Crystal & Theory & Result \\
\hline
InP with 1×10¹⁴ cm⁻³ Ge at −0.3% strain & VASP (PBEsol) & Eb 77.5 meV; ⟨r²⟩^(1/2) 1.66 nm; freeze-out temperature Tf 97.5 K \\
magnesium-doped GaP with a dopant concentration of 1×10¹³ cm⁻³ under an applied strain of +0.42% & VASP (r²SCAN) & Eb 46.4 meV; ⟨r²⟩^(1/2) 2.44 nm \\
GaAs with 2×10¹³ cm⁻³ Ge at +0.4% strain & effective-mass theory with HSE06 parameters and dopant level & Eb 27.9 meV; ⟨r²⟩^(1/2) 3.48 nm \\
Si doped with Al at 1×10¹⁷ cm⁻³ under +0.6% strain & effective-mass theory with HSE06 parameters and dopant level & Eb 39.9 meV \\